{"compound": "Ti2SiO6", "space_group": "C2", "system": "-1% uniaxial strain along [001]", "method": "AM05", "remark": "doubtful", "hole effective mass m_h* harmonically averaged over directions [m_e]": 1.874, "ΔE vs. the undeformed cell [meV/atom]": 0.320, "σ (uniaxial, tension positive) [GPa]": -0.528}
{"compound": "Hf3TiO8", "space_group": "P2/m", "system": "at 3 GPa", "method": "DFT-PBE", "hole effective mass m_h* harmonically averaged over directions [m_e]": 2.035}
{"compound": "HfSiO4", "space_group": "P-421m", "system": "at 5 GPa", "method": "DFT-r2SCAN", "hole effective mass m_h* harmonically averaged over directions [m_e]": 2.104}
{"compound": "CsSrI3", "space_group": "Pm-3m", "method": "DFT-PBE", "remark": "doubtful", "hole effective mass m_h* harmonically averaged over directions [m_e]": 1.317}
{"compound": "InGaN₂", "space_group": "#156", "system": "ε_[11̄00] = +1.5%, uniaxial", "method": "DFT (LDA)", "hole effective mass m_h* harmonically averaged over directions [m_e]": 0.194, "ΔE vs. the undeformed cell [meV/atom]": 1.760, "σ (uniaxial, tension positive) [GPa]": 2.846}
{"compound": "Sc₂YAlO₆", "space_group": "#187", "system": "under 16 GPa", "method": "DFT-r2SCAN", "remark": "doubtful", "hole effective mass m_h* harmonically averaged over directions [m_e]": 1.964}
{"compound": "half-Heusler LiZnP", "system": "+2.25% strain along the [110] axis, no transverse cell relaxation", "method": "WC", "hole effective mass m_h* harmonically averaged over directions [m_e]": 0.217}
{"compound": "Y₃TaO₇", "space_group": "#63", "method": "DFT-PBE", "hole effective mass m_h* harmonically averaged over directions [m_e]": 1.753}
{"compound": "LiPF6", "space_group": "R-3", "system": "+1% biaxial strain in the (0001) plane", "method": "DFT-PBEsol", "remark": "doubtful", "hole effective mass m_h* harmonically averaged over directions [m_e]": 9.335}
{"compound": "GaAl₅Sb₆", "space_group": "#156", "method": "DFT-PBEsol", "hole effective mass m_h* harmonically averaged over directions [m_e]": 0.118}
{"compound": "HfGeO₄", "space_group": "#65", "method": "DFT-PBEsol", "hole effective mass m_h* harmonically averaged over directions [m_e]": 1.640}
{"compound": "ScBi2FeO6", "space_group": "R3", "system": "+1% biaxial strain in the (0001) plane", "method": "PBE+U", "hole effective mass m_h* harmonically averaged over directions [m_e]": 1.676, "maximum site-projected spin moment [μ_B]": 4.239}
{"compound": "Mg₄ZnSe₅", "space_group": "#87", "method": "DFT-r2SCAN", "remark": "doubtful", "hole effective mass m_h* harmonically averaged over directions [m_e]": 0.666}
{"compound": "Cd4TeSeS2", "space_group": "Cm", "method": "DFT-r2SCAN", "hole effective mass m_h* harmonically averaged over directions [m_e]": 0.322}
{"compound": "ScBiAl₂O₆", "space_group": "#155", "method": "DFT-PBEsol", "hole effective mass m_h* harmonically averaged over directions [m_e]": 1.202}
{"compound": "YLuAl₂O₆", "space_group": "#146", "method": "LAK", "remark": "doubtful", "hole effective mass m_h* harmonically averaged over directions [m_e]": 1.774}
{"compound": "KLaSn₂O₆", "space_group": "#123", "system": "ε_[001] = -2%, uniaxial", "method": "DFT-PBEsol", "remark": "doubtful", "hole effective mass m_h* harmonically averaged over directions [m_e]": 1.823}
{"compound": "Mg5HgSTe5", "space_group": "Cm", "method": "DFT-PBEsol", "remark": "doubtful", "hole effective mass m_h* harmonically averaged over directions [m_e]": 0.772}
{"compound": "In₅Ga₃S₈", "space_group": "#5", "method": "DFT-PBE", "hole effective mass m_h* harmonically averaged over directions [m_e]": 0.359}
{"compound": "cubic perovskite PbTiO₃", "method": "DFT-PBEsol", "hole effective mass m_h* harmonically averaged over directions [m_e]": 0.410}
{"compound": "GeZr2O6", "space_group": "P-3m1", "method": "DFT-PBE", "hole effective mass m_h* harmonically averaged over directions [m_e]": 1.013}
{"compound": "rutile TiO2", "space_group": "P42/mnm", "system": "+3.6% shear strain between [110] and [001]", "expt.": "unstrained TiO2 (anatase, I41/amd): hole mass = 0.8 m_e", "method": "AM05", "hole effective mass m_h* harmonically averaged over directions [m_e]": 3.944, "ΔE vs. the undeformed cell [meV/atom]": 4.979, "τ_shear [GPa]": 4.253}
{"compound": "Pb₅SSeTe₃", "space_group": "#107", "method": "DFT (LDA)", "hole effective mass m_h* harmonically averaged over directions [m_e]": 0.102}
{"compound": "spinel Hf₃N₄", "method": "DFT (LDA)", "hole effective mass m_h* harmonically averaged over directions [m_e]": 0.624}
{"compound": "H12CuSnN2O6", "space_group": "P-1", "system": "+1.5% biaxial strain in the (100) plane", "method": "PBEsol+D3", "hole effective mass m_h* harmonically averaged over directions [m_e]": 3.009, "maximum site-projected spin moment [μ_B]": 0.575}
{"compound": "TaNbO₅", "space_group": "#11", "system": "applied [001]–[010] shear of +0.75%", "method": "DFT-PBEsol", "remark": "doubtful", "hole effective mass m_h* harmonically averaged over directions [m_e]": 2.279}
{"compound": "PbMgSeTe", "space_group": "#156", "system": "under 3 GPa", "method": "DFT (LDA)", "hole effective mass m_h* harmonically averaged over directions [m_e]": 0.344}
{"compound": "YSc₂Ga₂N₅", "space_group": "#160", "method": "DFT-r2SCAN", "hole effective mass m_h* harmonically averaged over directions [m_e]": 0.554}
{"compound": "GeSb₂Te₄", "system": "two-dimensional crystal", "method": "DFT-PBE", "hole effective mass m_h* harmonically averaged over directions [m_e]": 0.229}
{"compound": "Sc₃Al₂InN₆", "space_group": "#12", "method": "DFT-PBEsol", "hole effective mass m_h* harmonically averaged over directions [m_e]": 0.293, "Voigt–Reuss–Hill shear modulus [GPa]": 150.0, "E_VRH [GPa]": 364.0}
{"compound": "Li₂BiNbO₆", "space_group": "#148", "system": "(0001) in-plane biaxial strain of -0.5%", "method": "DFT-PBE", "hole effective mass m_h* harmonically averaged over directions [m_e]": 2.198, "ΔE vs. the undeformed cell [meV/atom]": 0.466, "average in-plane stress (tensile positive) [GPa]": -1.001}
{"compound": "YAl3O6", "space_group": "Cm", "system": "on the lattice of ScAl3O6", "method": "DFT-PBE", "remark": "doubtful", "hole effective mass m_h* harmonically averaged over directions [m_e]": 1.299}